When CdMg₄Se₃Te₂ (No. 8) is calculated with MACE-MPA-0 (machine-learned potential), the formation energy per atom is -1.00 eV atom⁻¹.
When Sr₂Pd₄ZnSi₃ (No. 115) is calculated with LAK (remark: doubtful: it includes the strain energy of another functional's geometry), the formation energy per atom is -0.59 eV atom⁻¹.
When CuGaSnSe₄ (No. 82) is calculated with GGA-PBEsol, the formation energy per atom is -0.40 eV atom⁻¹.
We ran r2SCAN+D3(BJ) on C₆H₁₂Se₂ (No. 2) and found that its formation energy per atom is -0.10 eV atom⁻¹.
When Co₆NiTa₂V₂ (No. 156) is calculated with DFT-LDA (remark: doubtful: it includes the strain energy of another functional's geometry), the formation energy per atom is -0.15 eV atom⁻¹.
We ran MACE-MPA-0 (machine-learned potential) on Ru₅NiSi₆ (No. 12) and found that its formation energy per atom is -0.54 eV atom⁻¹.
We ran r²SCAN on Ru₄CoCu₃Al₈ (No. 38) and found that its formation energy per atom is -0.58 eV atom⁻¹.
When V₃Mn₃Sb₂ (No. 155) is calculated with GGA-PBEsol, the formation energy per atom is -0.10 eV atom⁻¹.
We ran DFT-LDA on Mo3WTe2S2Se4 (Pm) (remark: doubtful: it includes the strain energy of another functional's geometry) and found that its formation energy per atom is -0.65 eV atom⁻¹.
We ran DFT-LDA on Bi₂InS₄I (No. 12) (remark: doubtful: it includes the strain energy of another functional's geometry) and found that its formation energy per atom is -0.58 eV atom⁻¹.
When La₂Ni₄AlSi₃ (No. 115) is calculated with GGA-PBEsol, the formation energy per atom is -0.78 eV atom⁻¹.
We ran MACE-MPA-0 (machine-learned potential) on Y₂CoIr₂Rh (No. 12) and found that its formation energy per atom is -0.67 eV atom⁻¹.
When YZrNO₂ (No. 24) is calculated with r²SCAN, the formation energy per atom is -3.08 eV atom⁻¹.
When Ni₂TeSe₆ (No. 162) is calculated with GGA-PBEsol, the formation energy per atom is -0.17 eV atom⁻¹.
We ran rSCAN on SrAl2S4 (I422) (remark: doubtful: it includes the strain energy of another functional's geometry) and found that its formation energy per atom is -1.70 eV atom⁻¹.
We ran MS0 on TaMo₃O₈ (No. 148) (remark: doubtful: it includes the strain energy of another functional's geometry) and found that its formation energy per atom is -2.04 eV atom⁻¹.
We ran r²SCAN on FeNi₃ (No. 139) and found that its formation energy per atom is -0.12 eV atom⁻¹.
We ran RPA@r2SCAN on HfGe2 (Cmcm) and found that its formation energy per atom is -0.45 eV atom⁻¹.
We ran DFT-LDA on YRhC (No. 131) (remark: doubtful: it includes the strain energy of another functional's geometry) and found that its formation energy per atom is -0.43 eV atom⁻¹.
When CaRuCuSi2 (I-4m2) is calculated with HSE (remark: doubtful: it includes the strain energy of another functional's geometry), the formation energy per atom is -0.52 eV atom⁻¹.
We ran RPA@PBEsol on CoNi₂Sn (No. 123) (remark: doubtful: it includes the strain energy of another functional's geometry) and found that its formation energy per atom is -0.07 eV atom⁻¹.
We ran rVV10 on LaY₄ (No. 65) (remark: doubtful: it includes the strain energy of another functional's geometry) and found that its formation energy per atom is 0.04 eV atom⁻¹.
We ran PET-OMat-S (machine-learned potential) on BaAgGa₆ (No. 123) and found that its formation energy per atom is -0.28 eV atom⁻¹.
When HfAu₄Ag (No. 12) is calculated with r²SCAN (remark: doubtful: it relaxed to a cell whose proportions differ from the given one's by over 8%), the formation energy per atom is -0.31 eV atom⁻¹.